Computed values

Hf2AlN MAX phase (P63/mmc), neutral point defect N_i, 32-atom supercell by r2SCAN+SOC -> D(E) averaged from about 0.4 eV below to about 0.4 eV above EF 0.339 states/eV per atom
calcium platinum gallium silicide (CaPt2GaSi) (P4/nmm), (100) slab, slab thickness = 8.3 Å by DFT-PBEsol -> D(E) averaged from about 0.2 eV below to about 0.2 eV above EF 0.508 states/eV per atom
rubidium copper gold chloride (Rb2CuAuCl6) (I4/mmm) by DFT (LDA) -> hole conductivity effective mass (directional harmonic mean) 0.463 m0
SrAuP (P-6m2), (11-20) surface, 6.4 Å film by DFT-PBEsol -> D(E) averaged from about 0.2 eV below to about 0.2 eV above EF 0.157 states/eV per atom
BaPb4TeS4 (Imm2) by PET-OMat-S (machine-learned potential) -> formation energy from the elements -0.8 eV atom⁻¹
IrB3 (P63/mmc), (11-20) surface, 7.3 Å film by DFT-PBEsol -> surface energy γ 2.3 J m⁻²
Y3GaSe2 (Immm), (010) surface, 14.4 Å film by HSEsol -> D(E) averaged from about 0.2 eV below to about 0.2 eV above EF 0.197 states/eV per atom
Na2Fe2OSe2 (I4/mmm) by PBEsol+DMFT -> largest local d moment surviving at long times in the paramagnet 3.506 μ_B, highest instantaneous on-site magnetic moment of the d electrons 3.564 μ_B